Computed values

We ran r2SCAN meta-GGA on Cs$_{2}$MgCl$_{4}$ (Fd-3m, no. 227) and found that its net magnetic moment is 0.00 μB/atom. When BaHgCdSb₂ (No. 62) is calculated with HSE06+D3, the net magnetic moment is 0.00 μB/atom. When GeSb$_{3}$Se$_{6}$ (R3, no. 146) is calculated with vdW-DF3-opt2, the net magnetic moment is 0.00 μB/atom. We ran r2SCAN meta-GGA on ordered Ag$_{2}$Mg$_{0.5}$Cd$_{0.5}$GeTe$_{4}$ (P-4, no. 81) and found that its net magnetic moment is 0.00 μB/atom. We ran r2SCAN meta-GGA on HfTaNb$_{2}$C$_{2}$N$_{2}$ (I4/mmm, no. 139) and found that its net magnetic moment is 0.00 μB/atom. We ran r2SCAN meta-GGA on Lu$_{2}$CdO$_{4}$ (Fd-3m, no. 227) and found that its net magnetic moment is 0.00 μB/atom. We ran r2SCAN meta-GGA on MgTaVIr$_{3}$Sb$_{3}$ (Cm, no. 8) and found that its net magnetic moment is 0.00 μB/atom. We ran r2SCAN meta-GGA on BeSc$_{2}$S$_{4}$ (Fd-3m, no. 227) and found that its net magnetic moment is 0.00 μB/atom.